Calculated properties

metanatrolite (Na2Al2Si3O10) [C2, no. 5] was studied in r²SCAN, where its minimum Si–O interatomic distance equals 1.60 Å, its minimum Al–O interatomic distance equals 1.73 Å and its minimum Na–O interatomic distance equals 2.37 Å.
Within r2SCAN+rVV10, C4N4S4Cl2 [Pbca, no. 61] is found to have a minimum C–N interatomic distance of 1.29 Å, a minimum N–S interatomic distance of 1.63 Å, a minimum C–Cl interatomic distance of 1.71 Å and a minimum C–S interatomic distance of 1.75 Å.
Mg3Mn3(AsO4)4 [P21/c, no. 14] was studied in r2SCAN+U, where its minimum As–O interatomic distance equals 1.64 Å, its minimum Mg–O interatomic distance equals 1.93 Å and its minimum Mn–O interatomic distance equals 2.06 Å.
C6H16N2S4W [P-1, no. 2] was studied in r2SCAN+rVV10, where its minimum N–H interatomic distance equals 1.03 Å, its minimum H–C interatomic distance equals 1.09 Å and its minimum W–S interatomic distance equals 2.19 Å.
Within r²SCAN, Mn3Fe5 [Pmm2] is found to have a minimum Fe–Fe interatomic distance of 2.44 Å and a minimum Mn–Mn interatomic distance of 2.53 Å.
Within r²SCAN, Ba6GaGe2 [Immm, no. 71] is found to have a minimum Ge–Ge interatomic distance of 2.57 Å, a minimum Ba–Ge interatomic distance of 3.29 Å and a minimum Ba–Ga interatomic distance of 3.60 Å.
Within r2SCAN+rVV10, LiAg2AuBr6 [P1, no. 1] is found to have a minimum Au–Br interatomic distance of 2.47 Å, a minimum Li–Br interatomic distance of 2.47 Å and a minimum Ag–Br interatomic distance of 2.64 Å.
LaYSc [P4/nmm, no. 129] was studied in r²SCAN, where its minimum Sc–Sc interatomic distance equals 3.10 Å, its minimum Y–Sc interatomic distance equals 3.40 Å and its minimum La–Y interatomic distance equals 3.73 Å.
C7H4O3Pb [P21/c] was studied in r2SCAN+rVV10, where its minimum H–C interatomic distance equals 1.08 Å, its minimum C–O interatomic distance equals 1.25 Å, its minimum C–C interatomic distance equals 1.38 Å and its minimum Pb–O interatomic distance equals 2.30 Å.
Within r2SCAN+rVV10, BaZr4Te8 [R-3m, no. 166] is found to have a minimum Zr–Te interatomic distance of 2.88 Å and a minimum Ba–Te interatomic distance of 3.37 Å.
Within r²SCAN, DyIrSi [Pnma, no. 62] is found to have a minimum Ir–Si interatomic distance of 2.46 Å and a minimum Dy–Si interatomic distance of 2.94 Å.
Y2VIr4Ge3 [P-4m2, no. 115] was studied in r²SCAN, where its minimum Ir–Ge interatomic distance equals 2.43 Å, its minimum V–Ir interatomic distance equals 2.49 Å and its minimum Y–Ge interatomic distance equals 3.13 Å.